Task: estimate the r2SCAN+rVV10 result for Rh2AgY3Te4 (space group I-42d, No. 122).
Answer: density 7.79 g cm⁻³ and cohesive energy (E_coh) 4.90 eV per atom